Computed values

reduced-density amorphous InGaZnO4 (ρ = 5.24 g cm⁻³), O atom (bonded to 4 In at 2.10 to 2.36 Å), quenched structure 2, no defects by r2SCAN meta-GGA (remark: such values missed their lab check; a learned potential made the glass) => ¹⁷O C_Q 3.12 MHz, quadrupolar asymmetry 0.07